{"formula": "ordered Ge1.5Si1.5N4", "sg": "P-6", "xc": "GLLB-SC", "theoretical lowest direct band-gap energy E_dir [eV]": 5.147}
{"formula": "ordered Ba0.5Sr0.5HfO3", "sg": "P4/mmm", "xc": "LAK", "electron band mass [mₑ]": 0.50}
{"formula": "AlAsIn2P2", "sg": "P3m1", "xc": "r2SCAN+D4", "electron band mass [mₑ]": 0.10}
{"formula": "NbPdSe6Ta", "case": "two-dimensional (2D) nanosheet, +2.4% biaxial strain in its plane", "xc": "PET-OMat-S (machine-learned potential)", "strain energy [meV per atom]": 10.76, "average in-plane stress (tensile positive) [N/m]": 1.939}